{"formula": "w-aluminium nitride", "case": "calcium-boron pair (Ca_Al–B_Al), charge +1, spin 1, about C1 symmetry, nucleus: Al with 4 N at 1.83 to 1.91 Å, 1.91 Å from the atom with the most spin", "xc": "r²SCAN on HSE06 geometries", "remark": "the isotropic part lacks core polarization", "²⁷Al isotropic hyperfine coupling constant [MHz]": -13.4, "²⁷Al dipolar hyperfine coupling b (A∥ = a_iso + 2b) [MHz]": 0.56}
{"formula": "theta-aluminium oxide", "case": "hydrogen-nitrogen pair (Hᵢ–N_O), charge -1, spin 1/2, on the O site with 3 Al at a mean 1.83 Å, about Cs symmetry, nucleus: Al with 6 O at 1.82 to 2.01 Å, 4.1 Å from the atom with the most spin, mean of 2 alike", "xc": "HSE06 hybrid DFT", "remark": "this charge is never the stable one; the isotropic part lacks core polarization", "²⁷Al isotropic hyperfine coupling constant [MHz]": 39.8, "²⁷Al dipolar hyperfine coupling b (A∥ = a_iso + 2b) [MHz]": 1.29}